Calculated properties

Task: estimate the DFT (PBE) result for Sb incorporated on the Nb sublattice (Sb_Nb) in TaNbC2 in P-6m2, #187 (1/8 substitution) (remark: doubtful).
Answer: density of electronic states g(E) within roughly 0.4 eV on either side of the Fermi level 0.349 states/eV per atom